Computed values

crystal & space group & system & method & root-mean-square displacement of Au along one axis at 298 K by r2SCAN [Å] \\
\hline
Sc2Au & Pnma & element: Au & r2SCAN, harmonic & 0.09 \\
ThAu2Al2 & I4/mmm & element: Au & r2SCAN, harmonic & 0.088 \\
TaPdAu & Pnma & element: Au & r2SCAN, harmonic & 0.064 \\